Computed values

Task: estimate the r²SCAN result for an O atom (bonded to 2 In and 1 Ga; 3.20 Å from the defect) at an O vacancy (charge +2; the missing O was bonded to 1 In and 2 Ga; nearest metals Ga at 2.1 Å, Ga at 2.2 Å, In at 2.9 Å, In at 3.3 Å and Ga at 3.4 Å) in amorphous In-Ga-O with In:Ga = 1:2 (remark: not checked against measurements; a learned potential made the glass; without the cell's charged background, about 0.2 eV higher per unit of positive charge; with the core hole its sign may differ).
Answer: initial-state O 1s binding energy relative to the average for oxygen in the defect-free film 0.20 eV and initial-state O 1s core-level binding energy shift relative to the same atom in the defect-free structure 0.56 eV

Task: estimate the r²SCAN result for an O atom (bonded to 4 Ga; 2.66 Å from the defect) at interstitial H (charge -1; as H on metal; nearest metals Ga at 1.7 Å, Ga at 1.9 Å, Ga at 2.7 Å, Ga at 3.3 Å and Ga at 3.4 Å) in amorphous Ga-Zn oxide (Ga:Zn = 5:1) (remark: not checked against measurements; a learned potential made the glass; usually not the lowest form at this charge; without the cell's charged background, about 0.2 eV higher per unit of positive charge; with the core hole its sign may differ).
Answer: initial-state O 1s binding energy relative to the average for oxygen in the defect-free film -0.23 eV and initial-state O 1s core-level binding energy shift relative to the same atom in the defect-free structure -0.10 eV

Q: What does r²SCAN give for an O atom (bonded to 2 In and 1 Zn; 2.97 Å from the defect) at an O vacancy holding one H (charge -1; as H on metal; the missing O was bonded to 1 In, 2 Ga and 1 Zn; nearest metals Zn at 1.9 Å, Ga at 1.9 Å, In at 2.5 Å, Ga at 2.9 Å and Ga at 3.1 Å) in amorphous InGaZnO4 (a-InGaZnO4) (remark: not checked against measurements; a learned potential made the glass; it may ionize in a larger cell; metals trap two of the electrons, and in HSE06 such forms are almost never as stable as charge +1; includes a lasting rearrangement of the glass; without the cell's charged background, about 0.2 eV higher per unit of positive charge; with the core hole its sign may differ)?
A: The initial-state O 1s binding energy relative to the average for oxygen in the defect-free film is -0.57 eV and the initial-state O 1s core-level binding energy shift relative to the same atom in the defect-free structure is 0.06 eV.

Task: estimate the r²SCAN result for an O atom (bonded to 2 In and 1 Ga; 2.90 Å from the defect) at interstitial H (charge -1; as H on metal; nearest metals In at 1.8 Å, In at 2.1 Å, Ga at 2.7 Å, In at 3.2 Å and Ga at 3.4 Å) in amorphous In-Ga-O with In:Ga = 1:1 (remark: not checked against measurements; a learned potential made the glass; usually not the lowest form at this charge; includes a lasting rearrangement of the glass; without the cell's charged background, about 0.2 eV higher per unit of positive charge; with the core hole its sign may differ).
Answer: initial-state O 1s binding energy relative to the average for oxygen in the defect-free film -0.69 eV and initial-state O 1s core-level binding energy shift relative to the same atom in the defect-free structure 0.10 eV

Task: estimate the r²SCAN result for interstitial H (charge -1) in amorphous In2O3 (a-In2O3) (remark: not checked against measurements; a learned potential made the glass; without the cell's charged background, about 0.2 eV higher per unit of positive charge; with the core hole its sign may differ; some sites aren't minima in HSE06; some sites include a lasting rearrangement of the glass; most sites probably have a lower form).
Answer: initial-state O 1s BE shift (avg. over O within 4 Å of the defect vs. same atoms without it, avg. of 28 sites) -0.09 eV, lowest of 28 per-site averages of the initial-state O 1s XPS binding energy shift for oxygen within 4 Å of the defect, with respect to the same atoms in its absence -0.22 eV and initial-state chemical shift of the O 1s binding energy (average for neighbouring O atoms up to 4 Å from the defect, relative to their own defect-free values, upper end of the range over 28 sites) 0.02 eV

Q: What does r²SCAN give for an O atom (bonded to 1 Ga and 2 Zn; 3.96 Å from the defect) at interstitial H (charge -1; as a hydroxyl; nearest metals Zn at 2.2 Å, Zn at 2.4 Å, Zn at 2.4 Å, Zn at 2.5 Å and Zn at 2.6 Å) in amorphous Ga-Zn-O with Ga:Zn = 1:2 (remark: not checked against measurements; a learned potential made the glass; metals trap two of the electrons, and in HSE06 such forms are almost never as stable as charge +1; includes a lasting rearrangement of the glass; without the cell's charged background, about 0.2 eV higher per unit of positive charge; with the core hole its sign may differ)?
A: The initial-state O 1s binding energy relative to the average for oxygen in the defect-free film is -0.07 eV and the initial-state O 1s core-level binding energy shift relative to the same atom in the defect-free structure is 0.03 eV.

Q: What does r²SCAN give for an O atom (bonded to 1 In, 1 Ga and 1 Zn; 3.99 Å from the defect) at an O vacancy holding two H (charge +2; as one H on metal and a hydroxyl; the missing O was bonded to 2 In and 2 Zn; nearest metals In at 2.1 Å, In at 2.2 Å, Zn at 2.6 Å, Zn at 3.1 Å and Zn at 3.2 Å) in amorphous In-Ga-Zn oxide (In:Ga:Zn = 2:1:3) (remark: not checked against measurements; a learned potential made the glass; without the cell's charged background, about 0.2 eV higher per unit of positive charge; with the core hole its sign may differ)?
A: The initial-state O 1s binding energy relative to the average for oxygen in the defect-free film is 0.28 eV and the initial-state O 1s core-level binding energy shift relative to the same atom in the defect-free structure is 0.06 eV.

Task: estimate the r²SCAN result for an O atom (bonded to 3 Ga; 3.85 Å from the defect) at an O vacancy (charge +2; the missing O was bonded to 3 Ga; nearest metals Ga at 1.9 Å, Ga at 1.9 Å, Ga at 2.0 Å, Ga at 3.5 Å and Ga at 3.6 Å) in amorphous In-Ga-O with In:Ga = 1:5 (remark: not checked against measurements; a learned potential made the glass; without the cell's charged background, about 0.2 eV higher per unit of positive charge; with the core hole its sign may differ).
Answer: initial-state O 1s binding energy relative to the average for oxygen in the defect-free film 0.22 eV and initial-state O 1s core-level binding energy shift relative to the same atom in the defect-free structure 0.31 eV

Task: estimate the r²SCAN result for an O atom (bonded to 2 Ga and 1 Zn; 3.36 Å from the defect) (the higher in shift of 2 such) at an O vacancy with two H 3.4 and 5.8 Å away (charge +2; as one H on metal and a hydroxyl; the missing O was bonded to 2 Ga and 1 Zn; the metals nearest to the vacant site are Ga at 1.7 Å, Ga at 2.0 Å, Zn at 2.2 Å, Ga at 3.3 Å and Zn at 3.4 Å) in amorphous Ga-Zn-O with Ga:Zn = 2:1 (remark: not checked against measurements; a learned potential made the glass; includes a lasting rearrangement of the glass; without the cell's charged background, about 0.2 eV higher per unit of positive charge; with the core hole its sign may differ).
Answer: initial-state O 1s binding energy relative to the average for oxygen in the defect-free film 0.25 eV and initial-state O 1s core-level binding energy shift relative to the same atom in the defect-free structure 0.26 eV

Q: What does r²SCAN give for an O atom (bonded to 1 In and 3 Zn; 3.10 Å from the defect) at an O vacancy (charge +2; the missing O was bonded to 4 Zn; nearest metals Zn at 1.9 Å, Zn at 1.9 Å, Zn at 2.1 Å, Zn at 2.3 Å and Zn at 3.4 Å) in amorphous In-Zn-O with In:Zn = 1:5 (remark: not checked against measurements; a learned potential made the glass; includes a lasting rearrangement of the glass; without the cell's charged background, about 0.2 eV higher per unit of positive charge; with the core hole its sign may differ)?
A: The initial-state O 1s binding energy relative to the average for oxygen in the defect-free film is 0.32 eV and the initial-state O 1s core-level binding energy shift relative to the same atom in the defect-free structure is 0.26 eV.

Task: estimate the r²SCAN result for an O atom (bonded to 4 Zn; 1.80 Å from the defect) at interstitial H (charge -1; as a hydroxyl; nearest metals Zn at 2.2 Å, Zn at 2.2 Å, Zn at 2.6 Å, In at 2.7 Å and In at 2.9 Å) in amorphous In-Zn oxide (In:Zn = 1:2) (remark: not checked against measurements; a learned potential made the glass; it may ionize in a larger cell; metals trap two of the electrons, and in HSE06 such forms are almost never as stable as charge +1; without the cell's charged background, about 0.2 eV higher per unit of positive charge; with the core hole its sign may differ).
Answer: initial-state O 1s binding energy relative to the average for oxygen in the defect-free film 0.36 eV and initial-state O 1s core-level binding energy shift relative to the same atom in the defect-free structure 0.54 eV

Task: estimate the r²SCAN result for an O atom (bonded to 3 In and 1 Zn; 3.93 Å from the defect) at an O vacancy holding one H (charge +1; as H on metal; the missing O was bonded to 1 In, 1 Ga and 1 Zn; nearest metals In at 1.7 Å, Zn at 2.1 Å, Ga at 2.4 Å, In at 3.2 Å and In at 3.4 Å) in amorphous phase of In-Ga-Zn-O with 2:3:1 cation stoichiometry (remark: not checked against measurements; a learned potential made the glass; includes a lasting rearrangement of the glass; without the cell's charged background, about 0.2 eV higher per unit of positive charge; with the core hole its sign may differ).
Answer: initial-state O 1s binding energy relative to the average for oxygen in the defect-free film -0.54 eV and initial-state O 1s core-level binding energy shift relative to the same atom in the defect-free structure -0.29 eV

Task: estimate the r²SCAN result for an O atom (bonded to 1 In and 3 Zn; 3.27 Å from the defect) at interstitial H (charge +1; as a hydroxyl; nearest metals Zn at 2.4 Å, Zn at 2.6 Å, Zn at 2.8 Å, Ga at 2.9 Å and In at 3.0 Å) in amorphous phase of In-Ga-Zn-O with 1:1:2 cation stoichiometry (remark: not checked against measurements; a learned potential made the glass; includes a lasting rearrangement of the glass; without the cell's charged background, about 0.2 eV higher per unit of positive charge; with the core hole its sign may differ).
Answer: initial-state O 1s binding energy relative to the average for oxygen in the defect-free film 0.19 eV and initial-state O 1s core-level binding energy shift relative to the same atom in the defect-free structure 0.33 eV

Task: estimate the r²SCAN result for an O atom (bonded to 4 Zn; 2.80 Å from the defect) at interstitial H (charge +1; as a hydroxyl; nearest metals Zn at 2.3 Å, Zn at 2.5 Å, Zn at 2.5 Å, Zn at 2.5 Å and In at 2.6 Å) in amorphous In-Zn oxide (In:Zn = 1:3) (remark: not checked against measurements; a learned potential made the glass; without the cell's charged background, about 0.2 eV higher per unit of positive charge; with the core hole its sign may differ).
Answer: initial-state O 1s binding energy relative to the average for oxygen in the defect-free film 0.38 eV and initial-state O 1s core-level binding energy shift relative to the same atom in the defect-free structure 0.18 eV

Q: What does r²SCAN give for an O atom (bonded to 2 In and 1 Ga; 3.01 Å from the defect) at an O vacancy (charge 0; the missing O was bonded to 2 In, 1 Ga and 1 Zn; nearest metals Zn at 1.5 Å, Ga at 1.7 Å, In at 2.2 Å, In at 2.7 Å and In at 3.2 Å) in amorphous phase of In-Ga-Zn-O with 3:2:1 cation stoichiometry (remark: not checked against measurements; a learned potential made the glass; with the core hole its sign may differ)?
A: The initial-state O 1s binding energy relative to the average for oxygen in the defect-free film is -0.03 eV and the initial-state O 1s core-level binding energy shift relative to the same atom in the defect-free structure is 0.06 eV.

Q: What does r²SCAN give for an O atom (bonded to 2 In and 2 Zn; 3.74 Å from the defect) at interstitial H (charge -1; as a hydroxyl; nearest metals Zn at 2.3 Å, Zn at 2.4 Å, Zn at 2.7 Å, In at 2.7 Å and In at 3.0 Å) in amorphous In-Zn oxide (In:Zn = 2:1) (remark: not checked against measurements; a learned potential made the glass; it may ionize in a larger cell; metals trap two of the electrons, and in HSE06 such forms are almost never as stable as charge +1; without the cell's charged background, about 0.2 eV higher per unit of positive charge; with the core hole its sign may differ)?
A: The initial-state O 1s binding energy relative to the average for oxygen in the defect-free film is 0.33 eV and the initial-state O 1s core-level binding energy shift relative to the same atom in the defect-free structure is 0.16 eV.

Q: What does r²SCAN give for an O atom (bonded to 3 In and 1 Ga; 3.44 Å from the defect) at an O vacancy (charge 0; the missing O was bonded to 1 In, 1 Ga and 1 Zn; nearest metals Ga at 1.6 Å, In at 1.6 Å, Zn at 2.0 Å, In at 3.3 Å and Zn at 3.4 Å) in amorphous phase of In-Ga-Zn-O with 2:1:2 cation stoichiometry (remark: not checked against measurements; a learned potential made the glass; with the core hole its sign may differ)?
A: The initial-state O 1s binding energy relative to the average for oxygen in the defect-free film is 0.16 eV and the initial-state O 1s core-level binding energy shift relative to the same atom in the defect-free structure is 0.15 eV.

Task: estimate the r²SCAN result for an O atom (bonded to 2 Ga and 2 Zn; to 2 Ga and 1 Zn without the defect; 3.11 Å from the defect) at interstitial H (charge +1; as a hydroxyl; nearest metals Zn at 2.2 Å, Zn at 2.5 Å, Ga at 2.7 Å, Zn at 2.7 Å and Ga at 2.8 Å) in amorphous Ga-Zn-O with Ga:Zn = 1:1 (remark: not checked against measurements; a learned potential made the glass; includes a lasting rearrangement of the glass; without the cell's charged background, about 0.2 eV higher per unit of positive charge; with the core hole its sign may differ).
Answer: initial-state O 1s binding energy relative to the average for oxygen in the defect-free film -0.42 eV and initial-state O 1s core-level binding energy shift relative to the same atom in the defect-free structure -0.10 eV

Q: What does r²SCAN give for an O atom (bonded to 2 In and 2 Zn; 2.41 Å from the defect) at an O vacancy with one H 2.8 Å away (charge -1; as H on metal; the missing O was bonded to 3 In; the metals nearest to the vacant site are In at 1.6 Å, In at 1.8 Å, In at 2.3 Å, In at 3.2 Å and Ga at 3.6 Å) in amorphous In-Ga-Zn oxide (In:Ga:Zn = 3:1:1) (remark: not checked against measurements; a learned potential made the glass; it may ionize in a larger cell; metals trap two of the electrons, and in HSE06 such forms are almost never as stable as charge +1; without the cell's charged background, about 0.2 eV higher per unit of positive charge; with the core hole its sign may differ)?
A: The initial-state O 1s binding energy relative to the average for oxygen in the defect-free film is -0.52 eV and the initial-state O 1s core-level binding energy shift relative to the same atom in the defect-free structure is -0.27 eV.

Task: estimate the r²SCAN result for an O atom (bonded to 1 Ga and 3 Zn; 3.32 Å from the defect) at interstitial H (charge +1; as a hydroxyl; nearest metals Zn at 2.5 Å, Zn at 2.5 Å, Ga at 2.7 Å, Zn at 2.9 Å and Zn at 3.3 Å) in amorphous Ga-Zn-O with Ga:Zn = 1:5 (remark: not checked against measurements; a learned potential made the glass; without the cell's charged background, about 0.2 eV higher per unit of positive charge; with the core hole its sign may differ).
Answer: initial-state O 1s binding energy relative to the average for oxygen in the defect-free film 0.43 eV and initial-state O 1s core-level binding energy shift relative to the same atom in the defect-free structure -0.01 eV

Q: What does r²SCAN give for an O atom (bonded to 4 In; 2.61 Å from the defect) at an O vacancy holding two H (charge 0; as two H on metals; the missing O was bonded to 4 In; nearest metals In at 2.2 Å, In at 2.2 Å, In at 2.2 Å, In at 2.4 Å and In at 3.7 Å) in amorphous In-Ga-O with In:Ga = 3:1 (remark: not checked against measurements; a learned potential made the glass; with the core hole its sign may differ)?
A: The initial-state O 1s binding energy relative to the average for oxygen in the defect-free film is 0.07 eV and the initial-state O 1s core-level binding energy shift relative to the same atom in the defect-free structure is -0.06 eV.

Q: What does r²SCAN give for an O atom (bonded to 3 In and 1 Zn; 3.67 Å from the defect) at an O vacancy holding one H (charge +1; as H on metal; the missing O was bonded to 4 In; nearest metals In at 2.0 Å, In at 2.4 Å, In at 2.4 Å, In at 2.9 Å and In at 3.4 Å) in amorphous In-Zn-O with In:Zn = 5:1 (remark: not checked against measurements; a learned potential made the glass; without the cell's charged background, about 0.2 eV higher per unit of positive charge; with the core hole its sign may differ)?
A: The initial-state O 1s binding energy relative to the average for oxygen in the defect-free film is 0.25 eV and the initial-state O 1s core-level binding energy shift relative to the same atom in the defect-free structure is -0.07 eV.

Q: What does r²SCAN give for an O atom (bonded to 3 Ga; 3.71 Å from the defect) at an O vacancy holding one H (charge +1; as H on metal; the missing O was bonded to 3 Ga; nearest metals Ga at 1.8 Å, Ga at 2.1 Å, Ga at 2.4 Å, Ga at 3.2 Å and Ga at 3.5 Å) in amorphous Ga2O3 (a-Ga2O3) (remark: not checked against measurements; a learned potential made the glass; without the cell's charged background, about 0.2 eV higher per unit of positive charge; with the core hole its sign may differ)?
A: The initial-state O 1s binding energy relative to the average for oxygen in the defect-free film is -0.04 eV and the initial-state O 1s core-level binding energy shift relative to the same atom in the defect-free structure is -0.01 eV.

Q: What does r²SCAN give for an O atom (bonded to 3 Ga; 3.53 Å from the defect) at an O vacancy (charge 0; the missing O was bonded to 2 Ga and 1 Zn; nearest metals Ga at 1.5 Å, Ga at 1.6 Å, Zn at 2.7 Å, Ga at 3.0 Å and Ga at 3.5 Å) in amorphous phase of In-Ga-Zn-O with 1:4:1 cation stoichiometry (remark: not checked against measurements; a learned potential made the glass; with the core hole its sign may differ)?
A: The initial-state O 1s binding energy relative to the average for oxygen in the defect-free film is 0.60 eV and the initial-state O 1s core-level binding energy shift relative to the same atom in the defect-free structure is 0.14 eV.

Task: estimate the r²SCAN result for an O atom (bonded to 2 Ga and 2 Zn; 2.97 Å from the defect) at an O vacancy holding one H (charge +1; as H on metal; the missing O was bonded to 2 Ga and 1 Zn; nearest metals Ga at 1.8 Å, Zn at 2.0 Å, Ga at 2.8 Å, Zn at 3.3 Å and Ga at 3.5 Å) in amorphous phase of In-Ga-Zn-O with 1:3:2 cation stoichiometry (remark: not checked against measurements; a learned potential made the glass; includes a lasting rearrangement of the glass; without the cell's charged background, about 0.2 eV higher per unit of positive charge; with the core hole its sign may differ).
Answer: initial-state O 1s binding energy relative to the average for oxygen in the defect-free film 0.02 eV and initial-state O 1s core-level binding energy shift relative to the same atom in the defect-free structure -0.25 eV

Task: estimate the r²SCAN result for an O atom (bonded to 1 In, 1 Ga and 1 Zn; 3.22 Å from the defect) at interstitial H (charge -1; as H on metal; nearest metals Ga at 1.6 Å, Ga at 2.7 Å, Zn at 2.7 Å, Zn at 3.0 Å and Zn at 3.3 Å) in amorphous phase of In-Ga-Zn-O with 1:2:1 cation stoichiometry (remark: not checked against measurements; a learned potential made the glass; usually not the lowest form at this charge; without the cell's charged background, about 0.2 eV higher per unit of positive charge; with the core hole its sign may differ).
Answer: initial-state O 1s binding energy relative to the average for oxygen in the defect-free film -0.31 eV and initial-state O 1s core-level binding energy shift relative to the same atom in the defect-free structure -0.10 eV

Task: estimate the r²SCAN result for an O atom (bonded to 1 In, 1 Ga and 2 Zn; 3.54 Å from the defect) at an O vacancy (charge 0; the missing O was bonded to 3 In and 1 Ga; nearest metals In at 1.5 Å, Ga at 1.8 Å, In at 2.3 Å, In at 2.4 Å and Zn at 3.0 Å) in amorphous phase of In-Ga-Zn-O with 3:1:2 cation stoichiometry (remark: not checked against measurements; a learned potential made the glass; it may ionize in a larger cell; with the core hole its sign may differ).
Answer: initial-state O 1s binding energy relative to the average for oxygen in the defect-free film -0.26 eV and initial-state O 1s core-level binding energy shift relative to the same atom in the defect-free structure -0.07 eV

Q: What does r²SCAN give for an O atom (bonded to 2 In and 2 Zn; 3.71 Å from the defect) at interstitial H (charge -1; as a hydroxyl; nearest metals In at 2.3 Å, Zn at 2.5 Å, In at 2.5 Å, In at 2.7 Å and Zn at 3.0 Å) in amorphous phase of In-Ga-Zn-O with 5:1:3 cation stoichiometry (remark: not checked against measurements; a learned potential made the glass; metals trap two of the electrons, and in HSE06 such forms are almost never as stable as charge +1; includes a lasting rearrangement of the glass; without the cell's charged background, about 0.2 eV higher per unit of positive charge; with the core hole its sign may differ)?
A: The initial-state O 1s binding energy relative to the average for oxygen in the defect-free film is -0.15 eV and the initial-state O 1s core-level binding energy shift relative to the same atom in the defect-free structure is 0.30 eV.

Task: estimate the r²SCAN result for an O atom (bonded to 2 In and 2 Zn; 3.25 Å from the defect) at interstitial H (charge -1; as a hydroxyl; nearest metals Zn at 2.4 Å, Zn at 2.5 Å, Zn at 2.8 Å, Zn at 2.8 Å and Zn at 2.8 Å) in amorphous In-Zn-O with In:Zn = 1:1 (remark: not checked against measurements; a learned potential made the glass; it may ionize in a larger cell; metals trap two of the electrons, and in HSE06 such forms are almost never as stable as charge +1; without the cell's charged background, about 0.2 eV higher per unit of positive charge; with the core hole its sign may differ).
Answer: initial-state O 1s binding energy relative to the average for oxygen in the defect-free film 0.17 eV and initial-state O 1s core-level binding energy shift relative to the same atom in the defect-free structure 0.12 eV

Q: What does r²SCAN give for an O atom (bonded to 3 In and 1 Ga; 2.74 Å from the defect) at an O vacancy holding one H (charge +1; as H on metal; the missing O was bonded to 4 In; nearest metals In at 2.0 Å, In at 2.2 Å, In at 2.3 Å, In at 2.6 Å and In at 3.6 Å) in amorphous In-Ga-O with In:Ga = 2:1 (remark: not checked against measurements; a learned potential made the glass; without the cell's charged background, about 0.2 eV higher per unit of positive charge; with the core hole its sign may differ)?
A: The initial-state O 1s binding energy relative to the average for oxygen in the defect-free film is 0.00 eV and the initial-state O 1s core-level binding energy shift relative to the same atom in the defect-free structure is 0.19 eV.

Task: estimate the r²SCAN result for an O atom (bonded to 2 In and 1 Ga; 3.09 Å from the defect) at an O vacancy holding one H (charge -1; as H on metal; the missing O was bonded to 3 In and 1 Ga; nearest metals In at 1.8 Å, Ga at 1.9 Å, In at 2.4 Å, In at 2.8 Å and In at 3.4 Å) in amorphous phase of In-Ga-Zn-O with 10:1:1 cation stoichiometry (remark: not checked against measurements; a learned potential made the glass; it may ionize in a larger cell; metals trap two of the electrons, and in HSE06 such forms are almost never as stable as charge +1; without the cell's charged background, about 0.2 eV higher per unit of positive charge; with the core hole its sign may differ).
Answer: initial-state O 1s binding energy relative to the average for oxygen in the defect-free film -0.21 eV and initial-state O 1s core-level binding energy shift relative to the same atom in the defect-free structure -0.24 eV